DFT results

rhombohedral MnZn2F6 [R3] | r2SCAN+U and HSE06 | second-order elastic constant C11 92.0 GPa | second-order elastic constant C12 47.0 GPa | second-order elastic constant C13 41.3 GPa | second-order elastic constant C33 87.0 GPa | second-order elastic constant C44 28.7 GPa | second-order elastic constant C14 -4.8 GPa